{"formula": "cubic cesium rubidium chromium fluoride (Cs2RbCrF6)", "sg": "Fm-3m", "xc": "PET-OMat-S (machine-learned potential)", "remark": "doubtful: the cell and its end members may not have kept one structure", "excess enthalpy over a mechanical mixture of Fm-3m Rb3CrF6 and Fm-3m Cs3CrF6 [meV atom⁻¹]": -26.45}